Computed values

clean W(110), reaction [C4H9S]* + ZrCp(NMe2)3 → NMe2* + [C4H9S]Zr(C5H5)(NMe2)2 (ZrCp(NMe2)3 = (cyclopentadienyl)tris(dimethylamido)zirconium) at a full inhibitor layer of butanethiol (bound by BuSH → C4H9S* + ½ H2; 6.1 per nm²), less one molecule per cell,, 1.48 nm² cell, gas at 10 Pa / transition-state theory on r²SCAN+rVV10 (remark: not checked against measurements; from a constrained structure, not a true saddle; the reference layer relaxed to a lower form; with estimated vibrations) / log10 of the prefactor of the reaction from the adsorbed state in s⁻¹ (250 °C): 8.0 / log10 of the rate constant of the reaction from the adsorbed state in s⁻¹ (250 °C): -51.3
bare Cu(111), reaction [C4H9S]* + HfCp2Me2 → Me* + [C4H9S]Hf(C5H5)2Me (HfCp2Me2 = bis(cyclopentadienyl)dimethylhafnium) at a full inhibitor layer of butanethiol (bound by BuSH → C4H9S* + ½ H2; 6.1 per nm²), 1.48 nm² cell, gas at 10 Pa / transition-state theory on r²SCAN+rVV10 (remark: not checked against measurements; a structure isn't fully relaxed; a surface atom is drawn up, over an unknown barrier; an inhibitor lifts off the surface, over an unknown barrier; from a constrained structure, not a true saddle; includes a rearrangement of the surface; with estimated vibrations) / log10 of the prefactor of the reaction from the adsorbed state in s⁻¹ (250 °C): 12.0
clean TiN(100), reaction Mo(cht)(CO)3 → Mo(cht)(CO)2* + CO* (Mo(cht)(CO)3 = tricarbonyl(cycloheptatriene)molybdenum) at a full inhibitor layer of pyridine (bound by pyridine → C5H4N* + ½ H2; 4.5 per nm²), 1.78 nm² cell, gas at 10 Pa / transition-state theory on r²SCAN+rVV10 (remark: not checked against measurements; from a constrained structure, not a true saddle; its electronic state is in doubt; with estimated vibrations) / log10 of the prefactor of the reaction from the adsorbed state in s⁻¹ (250 °C): 10.8 / log10 of the rate constant of the reaction from the adsorbed state in s⁻¹ (250 °C): -52.3
HfO₂(1̄11) (monoclinic, hydroxylated, terminal OH 2.3/nm², bridging OH 2.3/nm²), reaction Hf(NMe2)4 → Hf(NMe2)3* + NMe2* (Hf(NMe2)4 = tetrakis(dimethylamido)hafnium) at a full inhibitor layer of aniline (bound by aniline + OH* → C6H6N* + H2O; 4.6 per nm²), 1.31 nm² cell, gas at 10 Pa / transition-state theory on r²SCAN+rVV10 (remark: not checked against measurements; from a constrained structure, not a true saddle; the inhibitors move aside, over an unknown barrier; with estimated vibrations) / log10 of the prefactor of the reaction from the adsorbed state in s⁻¹ (250 °C): 6.5 / log10 of the rate constant of the reaction from the adsorbed state in s⁻¹ (250 °C): -109.8
clean Ru(0001), reaction MoCl5 → MoCl5* (between the inhibitors) at a full inhibitor layer of acetylacetone (enol) (bound by Hacac → C5H7O2* + ½ H2; 2.5 per nm²), 1.57 nm² cell, gas at 10 Pa / transition-state theory on r²SCAN+rVV10 (remark: not checked against measurements; from a constrained structure, not a true saddle; the adsorbed precursor is ionized, so this holds only at about one per cell; the inhibitors move aside, over an unknown barrier; the top may be a constrained point on the way into the layer; with estimated vibrations) / log10 of the prefactor of the reaction from the adsorbed state in s⁻¹ (400 °C): 11.8